{"compound": "La8Sb5Te", "space_group": "I-4", "system": "neutral Sb vacancy (site 2 of 2), 28-atom cell, from the pure elements", "method": "HSE06", "remark": "doubtful: it includes the strain energy of another functional's geometry", "formation energy [eV]": 4.10}